Calculated properties

Calculations on a neutral O vacancy (site 6 of 8) in Mg3CdZn4O8 in P3m1 (48-atom cell, from the pure elements) with HSE06 hybrid DFT (remark: doubtful: it includes the strain energy of another functional's geometry) yield a defect formation energy of 4.86 eV.
Calculations on RbSe in P31m with GW (G₀W₀@r2SCAN) yield a computed widest gap near the Fermi level of 2.930 eV and a computed gap between filled and empty levels of 2.930 eV.
Calculations on Bi substituting for Te (4-fold site) in Tl2SnTe5 in Fmmm (1 in 20) with DFT (PBEsol) (remark: doubtful) yield a substitution energy of -0.01 eV.
With DFT (PBEsol), we obtain for Ca2Sc2AlSe6 in C2/m a volume of 23.4 Å³/atom.
With r2SCAN+D3(BJ), we obtain for a freestanding sheet of PtNb₂S₆ in C2/m (layer count 2) (remark: doubtful) a work function of 5.70 eV.
With PBEsol+DMFT, we obtain for Fe8Pt in I4/mmm a largest lasting moment of a d shell in the paramagnet of 1.975 μB and a largest instantaneous moment of a d shell of 2.439 μB.
Calculations on TiNb₃C₃ in R3m with HSEsol yield a density of states within about 0.2 eV of the Fermi level of 0.472 states/eV per atom.
With r2SCAN meta-GGA, we obtain for CaIr₂In₇ in I4/mmm a density of states within about 0.4 eV of the Fermi level of 0.478 states/eV per atom.
Calculations on a substitutional Ir impurity at the Mg site in rocksalt magnesium selenide (site fraction 1/16) with TPSS (remark: doubtful: the run may have ended in a false, metastable or unconverged electronic or spin state) yield a net spin moment of the cell of 0.002 μB and a largest spin moment on one atom of 0.006 μB.
Calculations on Pd₈AuZn₂ in Immm with DFT (PBEsol) yield a lattice constant a of 4.044 Å, a lattice constant b of 6.833 Å and a lattice constant c of 11.89 Å.
With PET-OMat-S (machine-learned potential), we obtain for the (1 0 0) surface plane of Ta₄Rh₅ in I4/mmm (film 8.4 angstroms in thickness) a surface energy of 2.52 J/m2.
With MACE-MPA-0 (machine-learned potential), we obtain for ordered AlAs₀.₅Sb₀.₅ in I4̄2d an energy of formation of -0.30 eV/atom.
Calculations on the (1 1 0) surface plane of V₃Ru in Fm3̄m (film 8.4 angstroms in thickness) with mBEEF yield a computed band gap of 0.00 eV.
Calculations on a substitutional Fe impurity at the Pd site (site 1 of 2) in TiAl3-type TaPd₃ (site fraction 1/27) with HSE06 hybrid DFT yield a density of states within about 0.4 eV of the Fermi level of 0.275 states/eV per atom, a spin polarisation near the Fermi level of -3.50 %, a net spin moment of the cell of 2.762 μB and a largest spin moment on one atom of 2.954 μB.
Calculations on a neutral vacancy on the Mg sublattice (next to 3 Se and 1 Te) in ordered Mg₀.₄Cd₀.₆Se₀.₄Te₀.₆ in Cm (30-site supercell, all Δμ = 0 relative to the elemental phases) with HSE06 hybrid DFT (remark: doubtful: it includes the strain energy of another functional's geometry) yield a defect formation energy of 5.20 eV.
Calculations on a substitutional Bi impurity at the Ta site in TiTaMoRu in F4̄3m (site fraction 1/8) with HSE06 hybrid DFT yield a density of states within about 0.4 eV of the Fermi level of 0.628 states/eV per atom.